Computed values

Crystal  System  Theory  Remark  Stable charge state q at EF = EV (4H-SiC) [e]  Stable charge state for EF at the 4H-SiC conduction band minimum [e]
P on Si's site with added H near the interface of nitrided SiO2 on the polar faces of 4H-SiC  nitrided SiO2/4H-SiC interface 1 (Si face, (0001)), 3.3 Å into the 4H-SiC  DFT-r2SCAN  one site in one model; shallow levels aren't counted; the passivant doesn't stay bonded at the defect; its depth differs with its charge  2  0.00